Computed values

B2 AlPd / r2SCAN / elastic modulus C44 91.34 GPa / Poisson's ratio (Hill) 0.345 / longitudinal sound speed in the polycrystalline material 5.651 km s⁻¹ / shear sound speed (polycrystalline) 2.746 km s⁻¹ / Debye characteristic temperature from elastic data 379.2 K
BiZnV (space group I4/mmm) / PET-MAD-S 1.6 (machine-learned potential) / elastic modulus C44 45.13 GPa / Poisson's ratio (Hill) 0.273 / longitudinal sound speed in the polycrystalline material 3.971 km s⁻¹ / shear sound speed (polycrystalline) 2.220 km s⁻¹ / Debye characteristic temperature from elastic data 274.7 K
Mn4W2GeSi (space group P4/mmm) / PET-OMat-S (machine-learned potential) / elastic modulus C44 88.40 GPa / Poisson's ratio (Hill) 0.319 / longitudinal sound speed in the polycrystalline material 5.906 km s⁻¹ / shear sound speed (polycrystalline) 3.045 km s⁻¹ / Debye characteristic temperature from elastic data 436.6 K
InScSe2 (space group R3m) / PET-OMAD-S (machine-learned potential) / elastic modulus C44 22.85 GPa / Poisson's ratio (Hill) 0.275 / longitudinal sound speed in the polycrystalline material 3.668 km s⁻¹ / shear sound speed (polycrystalline) 2.044 km s⁻¹ / Debye characteristic temperature from elastic data 234.2 K
RhThSb (space group F-43m) / r2SCAN / elastic modulus C44 37.21 GPa / Poisson's ratio (Hill) 0.326 / longitudinal sound speed in the polycrystalline material 4.259 km s⁻¹ / shear sound speed (polycrystalline) 2.163 km s⁻¹ / Debye characteristic temperature from elastic data 246.5 K
SnHf5Si2 (space group I4/mcm) / PET-OMat-S (machine-learned potential) / elastic modulus C44 68.29 GPa / Poisson's ratio (Hill) 0.283 / longitudinal sound speed in the polycrystalline material 4.290 km s⁻¹ / shear sound speed (polycrystalline) 2.359 km s⁻¹ / Debye characteristic temperature from elastic data 290.3 K
NiAgBa2Sb2 (space group P-6m2) / MACE-MPA-0 (machine-learned potential) / elastic modulus C44 24.83 GPa / Poisson's ratio (Hill) 0.273 / longitudinal sound speed in the polycrystalline material 3.477 km s⁻¹ / shear sound speed (polycrystalline) 1.942 km s⁻¹ / Debye characteristic temperature from elastic data 207.1 K
Au2PBi (space group I-42d) / PET-OMAD-S (machine-learned potential) / elastic modulus C44 26.11 GPa / Poisson's ratio (Hill) 0.410
GaPdGd (space group P-62m) / MACE-MPA-0 (machine-learned potential) / elastic modulus C44 45.91 GPa / Poisson's ratio (Hill) 0.342 / longitudinal sound speed in the polycrystalline material 3.713 km s⁻¹ / shear sound speed (polycrystalline) 1.822 km s⁻¹ / Debye characteristic temperature from elastic data 222.5 K
Mo5Al2C2N (space group R-3m) / PET-OMat-S (machine-learned potential) / elastic modulus C44 108.7 GPa / Poisson's ratio (Hill) 0.334 / longitudinal sound speed in the polycrystalline material 6.523 km s⁻¹ / shear sound speed (polycrystalline) 3.255 km s⁻¹ / Debye characteristic temperature from elastic data 467.1 K
Ca2PH (space group P4/nmm) / PET-OMat-S (machine-learned potential) / elastic modulus C44 29.72 GPa / Poisson's ratio (Hill) 0.238 / longitudinal sound speed in the polycrystalline material 6.239 km s⁻¹ / shear sound speed (polycrystalline) 3.656 km s⁻¹ / Debye characteristic temperature from elastic data 451.3 K
Nb8Cd (space group I4/mmm) / SevenNet-0 (machine-learned potential) / elastic modulus C44 9.56 GPa / Poisson's ratio (Hill) 0.470 / longitudinal sound speed in the polycrystalline material 4.374 km s⁻¹ / shear sound speed (polycrystalline) 1.040 km s⁻¹ / Debye characteristic temperature from elastic data 133.0 K
Cr2GeN (space group P63/mmc) / MACE-MPA-0 (machine-learned potential) / elastic modulus C44 46.09 GPa / Poisson's ratio (Hill) 0.278 / longitudinal sound speed in the polycrystalline material 5.422 km s⁻¹ / shear sound speed (polycrystalline) 3.007 km s⁻¹ / Debye characteristic temperature from elastic data 451.7 K
Ta4HfC4P (space group I4/mmm) / MACE-MPA-0 (machine-learned potential) / elastic modulus C44 128.9 GPa / Poisson's ratio (Hill) 0.255 / longitudinal sound speed in the polycrystalline material 6.325 km s⁻¹ / shear sound speed (polycrystalline) 3.626 km s⁻¹ / Debye characteristic temperature from elastic data 521.4 K
SrBaSbBr (space group R3m), in the unit cell of BaSrSbI / SevenNet-0 (machine-learned potential) / elastic modulus C44 1.96 GPa / Poisson's ratio (Hill) 0.382 / longitudinal sound speed in the polycrystalline material 2.700 km s⁻¹ / shear sound speed (polycrystalline) 1.180 km s⁻¹ / Debye characteristic temperature from elastic data 112.8 K
Pb14SnSi (space group R3m) / PET-MAD-S 1.6 (machine-learned potential) / elastic modulus C44 10.42 GPa / Poisson's ratio (Hill) 0.339 / longitudinal sound speed in the polycrystalline material 2.463 km s⁻¹ / shear sound speed (polycrystalline) 1.216 km s⁻¹ / Debye characteristic temperature from elastic data 119.3 K